Na₂MgMoO₄ (space group Pmn2₁) / r²SCAN / bulk modulus: 86 GPa
In₂SiO₃ (space group Cmc2₁) / r²SCAN / net magnetic moment: 0.0 μB/atom
Ti₄NbN₄ (space group I4/m) / r²SCAN / shear modulus: 155.1 GPa / Young's modulus: 389 GPa
NaZnIn₃Bi₄ (space group P4̄3m) / r2SCAN+rVV10 / shear modulus: 19 GPa / Young's modulus: 49 GPa
Zn₂TiMoN₄ (space group P3̄m1) / r²SCAN / net magnetic moment: 0.0 μB/atom
full-Heusler Mn₂TiAl, (111) face / r²SCAN / surface energy: 2.1 J/m2
Y₂NiRh₃Ge₄ (space group P4̄m2) / r²SCAN (remark: the magnetic order is undecided) / net magnetic moment: 0.1 μB/atom